* NiPdS<sub>2</sub> (space group P-4m2, tetragonal): r²SCAN average QTAIM charge of Ni 0.58 e, average QTAIM charge of Pd 0.40 e, average QTAIM charge of S -0.49 e
* Sm<sub>3</sub>NpN<sub>4</sub> (space group P2/c, monoclinic): r²SCAN average QTAIM charge of Sm 1.76 e, average QTAIM charge of Np 1.99 e, average QTAIM charge of N -1.82 e
* V<sub>5</sub>Mn (space group C2/m, monoclinic): r²SCAN average QTAIM charge of V 0.19 e, average QTAIM charge of Mn -0.96 e
* Gd<sub>3</sub>ONTe<sub>2</sub> (space group Pnma, orthorhombic): r²SCAN average QTAIM charge of Gd 1.89 e, average QTAIM charge of O -1.37 e, average QTAIM charge of N -1.74 e, average QTAIM charge of Te -1.29 e
* La<sub>2</sub>CeNiPt<sub>2</sub>Sn<sub>3</sub> (space group Amm2, orthorhombic): r²SCAN average QTAIM charge of La 1.49 e, average QTAIM charge of Ce 1.48 e, average QTAIM charge of Ni -0.61 e, average QTAIM charge of Pt -1.55 e, average QTAIM charge of Sn -0.26 e
* Y<sub>3</sub>GaC (space group Imma, orthorhombic): r²SCAN average QTAIM charge of Y 1.60 e, average QTAIM charge of Ga -2.40 e, average QTAIM charge of C -2.41 e
* AgMnSnS4 (space group Imma): r²SCAN average QTAIM charge of Ag 0.47 e, average QTAIM charge of Mn 1.35 e, average QTAIM charge of Sn 1.70 e, average QTAIM charge of S -0.88 e
* Chevrel-phase CuMo<sub>3</sub>S<sub>4</sub> (space group P-1, triclinic): r²SCAN average QTAIM charge of Cu 0.59 e, average QTAIM charge of Mo 1.00 e, average QTAIM charge of S -0.90 e
* NaBr<sub>7</sub> (space group P-1, triclinic): r²SCAN+rVV10 average QTAIM charge of Na 0.89 e, average QTAIM charge of Br -0.13 e
* Mg<sub>2</sub>GaAl (space group C2/m, monoclinic): r²SCAN average QTAIM charge of Mg 1.50 e, average QTAIM charge of Ga -1.73 e, average QTAIM charge of Al -1.27 e
* BaMg<sub>3</sub>Sn<sub>3</sub> (space group P2<sub>1</sub>/m, monoclinic): r²SCAN average QTAIM charge of Ba 1.27 e, average QTAIM charge of Mg 1.43 e, average QTAIM charge of Sn -1.86 e
* C<sub>16</sub>H<sub>22</sub>Ce<sub>2</sub>O<sub>14</sub>P<sub>4</sub> (space group P-1, triclinic): r²SCAN+rVV10 average QTAIM charge of Ce 2.29 e, average QTAIM charge of H 0.22 e, average QTAIM charge of C -0.19 e, average QTAIM charge of P 3.65 e, average QTAIM charge of O -1.49 e